Calculated properties

With r2SCAN meta-GGA, we obtain for SiBGeOx glass (Si:B:Ge = 58:24:18) (remark: a learned potential made the glass) a total dielectric constant (electronic + ionic) of 4.26.
Calculations on amorphous Co61Fe18B13Y8 with r2SCAN meta-GGA (remark: a learned potential made the glass) yield a mass per unit volume of 7.657 g cm⁻³, a CN_avg of 12.0, a mean bond length ⟨d⟩ of 2.546 Å and a per-atom formation energy of 0.00993 eV/atom.
Calculations on amorphous Ge29Si20Te27Se24 with r2SCAN with HSE06's shift (remark: a learned potential made the glass) yield a refractive index at 1550 nm of 3.407.
With r2SCAN meta-GGA, we obtain for amorphous Si38H35C27 at 2.361 g/cm³ (remark: a learned potential made the glass) a total dielectric constant (electronic + ionic) of 9.39.